Simulation summary

| compound | system | functional | remark | result |
|---|---|---|---|---|
| gaseous NbCl5(thf) | name: pentachloro(tetrahydrofuran)niobium | G0W0@ωB97X-D3(BJ)//ωB97X-D3(BJ) | not checked against measurements | binding energy of occupied level 19 (counted from the highest, with levels of like energy grouped) 16.1 eV; binding energy of occupied level 20 (counted from the highest, with levels of like energy grouped) 18.1 eV; binding energy of occupied level 21 (counted from the highest, with levels of like energy grouped) 18.2 eV; binding energy of occupied level 22 (counted from the highest, with levels of like energy grouped) 20.8 eV; binding energy of occupied level 23 (counted from the highest, with levels of like energy grouped) 20.8 eV; binding energy of occupied level 24 (counted from the highest, with levels of like energy grouped) 24.3 eV |
| gaseous Zr(NHMe)(OMe)3 | name: trimethoxo(methylamido)zirconium | G0W0@ωB97X-D3(BJ)//ωB97X-D3(BJ) | not checked against measurements | binding energy of occupied level 19 (counted from the highest, with levels of like energy grouped) 36.8 eV |
| gaseous NbCl4(OtBu) | name: (tert-butoxo)tetrachloroniobium | G0W0@ωB97X-D3(BJ)//ωB97X-D3(BJ) | not checked against measurements | binding energy of occupied level 19 (counted from the highest, with levels of like energy grouped) 23.4 eV; binding energy of occupied level 20 (counted from the highest, with levels of like energy grouped) 24.3 eV; binding energy of occupied level 21 (counted from the highest, with levels of like energy grouped) 25.0 eV; binding energy of occupied level 22 (counted from the highest, with levels of like energy grouped) 25.9 eV; binding energy of occupied level 23 (counted from the highest, with levels of like energy grouped) 31.5 eV |
| gaseous FeCp(CO)2 | name: dicarbonyl(cyclopentadienyl)iron | G0W0@ωB97X-D3(BJ)//ωB97X-D3(BJ) | not checked against measurements | binding energy of occupied level 19 (counted from the highest, with levels of like energy grouped) 18.3 eV; binding energy of occupied level 20 (counted from the highest, with levels of like energy grouped) 18.3 eV; binding energy of occupied level 21 (counted from the highest, with levels of like energy grouped) 18.4 eV; binding energy of occupied level 22 (counted from the highest, with levels of like energy grouped) 18.7 eV; binding energy of occupied level 23 (counted from the highest, with levels of like energy grouped) 22.9 eV; binding energy of occupied level 24 (counted from the highest, with levels of like energy grouped) 27.4 eV |
| gaseous V(SiH3)Cl3 | name: trichloro(silyl)vanadium | G0W0@ωB97X-D3(BJ)//ωB97X-D3(BJ) | not checked against measurements | binding energy of occupied level 19 (counted from the highest, with levels of like energy grouped) 25.3 eV |
| gaseous Rh(hfac)(C2H4) | name: (ethylene)(hexafluoroacetylacetonato)rhodium | G0W0@ωB97X-D3(BJ)//ωB97X-D3(BJ) | not checked against measurements | binding energy of occupied level 19 (counted from the highest, with levels of like energy grouped) 16.9 eV; binding energy of occupied level 20 (counted from the highest, with levels of like energy grouped) 17.0 eV; binding energy of occupied level 21 (counted from the highest, with levels of like energy grouped) 17.4 eV; binding energy of occupied level 22 (counted from the highest, with levels of like energy grouped) 18.5 eV; binding energy of occupied level 23 (counted from the highest, with levels of like energy grouped) 18.6 eV; binding energy of occupied level 24 (counted from the highest, with levels of like energy grouped) 20.0 eV |
| gaseous FeCp(SiH3)(CO)2 | name: dicarbonyl(cyclopentadienyl)(silyl)iron | G0W0@ωB97X-D3(BJ)//ωB97X-D3(BJ) | not checked against measurements | binding energy of occupied level 19 (counted from the highest, with levels of like energy grouped) 18.7 eV; binding energy of occupied level 20 (counted from the highest, with levels of like energy grouped) 19.0 eV; binding energy of occupied level 21 (counted from the highest, with levels of like energy grouped) 23.3 eV; binding energy of occupied level 22 (counted from the highest, with levels of like energy grouped) 27.8 eV; binding energy of occupied level 23 (counted from the highest, with levels of like energy grouped) 34.3 eV |
| gaseous Ti(tBu)(OMe)3 | name: (tert-butyl)trimethoxotitanium | G0W0@ωB97X-D3(BJ)//ωB97X-D3(BJ) | not checked against measurements | binding energy of occupied level 19 (counted from the highest, with levels of like energy grouped) 24.6 eV; binding energy of occupied level 20 (counted from the highest, with levels of like energy grouped) 30.0 eV |
| gaseous Cu(dmap) | name: (1-dimethylamino-2-propoxo)copper | G0W0@ωB97X-D3(BJ)//ωB97X-D3(BJ) | not checked against measurements | binding energy of occupied level 19 (counted from the highest, with levels of like energy grouped) 20.4 eV; binding energy of occupied level 20 (counted from the highest, with levels of like energy grouped) 22.4 eV; binding energy of occupied level 21 (counted from the highest, with levels of like energy grouped) 23.6 eV; binding energy of occupied level 22 (counted from the highest, with levels of like energy grouped) 23.7 eV; binding energy of occupied level 23 (counted from the highest, with levels of like energy grouped) 28.1 eV; binding energy of occupied level 24 (counted from the highest, with levels of like energy grouped) 29.3 eV |
| gaseous Ru(dmbd)(CO) | name: carbonyl(2,3-dimethylbutadiene)ruthenium | G0W0@ωB97X-D3(BJ)//ωB97X-D3(BJ) | not checked against measurements | binding energy of occupied level 19 (counted from the highest, with levels of like energy grouped) 22.7 eV; binding energy of occupied level 20 (counted from the highest, with levels of like energy grouped) 23.9 eV; binding energy of occupied level 21 (counted from the highest, with levels of like energy grouped) 26.0 eV; binding energy of occupied level 22 (counted from the highest, with levels of like energy grouped) 33.2 eV |
| gaseous MnCp(OH) | name: (cyclopentadienyl)(hydroxo)manganese | G0W0@ωB97X-D3(BJ)//ωB97X-D3(BJ) | not checked against measurements | binding energy of occupied level 19 (counted from the highest, with levels of like energy grouped) 22.6 eV; binding energy of occupied level 20 (counted from the highest, with levels of like energy grouped) 27.0 eV; binding energy of occupied level 21 (counted from the highest, with levels of like energy grouped) 29.0 eV |
| gaseous AlCl(NHtBu) | name: (tert-butylamido)chloroaluminium | G0W0@ωB97X-D3(BJ)//ωB97X-D3(BJ) | not checked against measurements | binding energy of occupied level 19 (counted from the highest, with levels of like energy grouped) 24.5 eV; binding energy of occupied level 20 (counted from the highest, with levels of like energy grouped) 27.4 eV |